[optB88-vdW] BaSr2Ag6 (P6/mmm), neutral Ag self-interstitial, 27-atom supercell, elemental reference states (remark: doubtful: it includes the strain energy of another functional's geometry): defect formation energy = 0.52 eV
[WC] (110) ZrRhCuIn surface (F-43m), t_film = 9.1 Å (remark: doubtful: it includes the strain energy of another functional's geometry): surface energy = 1.74 J m⁻²
[HISS+SOC] (100) BaAu2InBi surface (I-4m2), t_film = 4.7 Å: computed band gap = 0.00 eV
[SevenNet-l3i5 (machine-learned potential)] W3Mo5 (P4mm), neutral W-on-Mo antisite (site 1 of 4), 32-atom cell, W-rich: defect formation energy = -0.13 eV
[vdW-DF-C09] (100) V3Ru5 surface (Pbam), t_film = 5.2 Å: vacuum work function = 4.16 eV
[DD-RSH-CAM] ordered In0.75Al0.25Sb (Amm2), neutral Sb vacancy defect (next to 2 Al and 2 In), simulation box of 32 atoms (remark: doubtful: a hybrid seldom loses a moment, so this one has probably kept a false state from its start): cell spin magnetic moment = 0.000 μ_B, maximum spin magnetic moment on a single atom = 0.000 μ_B
[DFT (PBEsol)] CaNiSi2 (Cmcm): atomic volume = 16.8 Å³ per atom
[vdW-DF-C09] (010) Fe2Pt3Al surface (Cmmm), t_film = 17.5 Å: average DOS within approximately ±0.2 eV of the Fermi level = 0.684 states/eV per atom, spin polarization near the Fermi level = -52.43 %, maximum spin magnetic moment on a single atom = 3.099 μ_B
[r2SCAN meta-GGA] Hf3Cu6Ga5 (C2/m), neutral Hf vacancy defect (12-fold site), simulation box of 28 atoms: mean outward NN displacement Δr around the defect = -0.012 Å, maximum atomic displacement in the host lattice = 0.063 Å
[HSE06 hybrid DFT] MgMnNi2N (P4/mmm): net magnetization = 0.82 μ_B/atom
[HISS] (110) Y5P4S surface (I4/m), t_film = 12.5 Å: vacuum work function = 3.19 eV
[r2SCAN meta-GGA] In5AlN5As (P3m1), neutral In vacancy defect (site 4 of 5), simulation box of 36 atoms (remark: doubtful: a label or description may not fit the structure that was computed): mean outward NN displacement Δr around the defect = 0.001 Å, maximum atomic displacement in the host lattice = 3.331 Å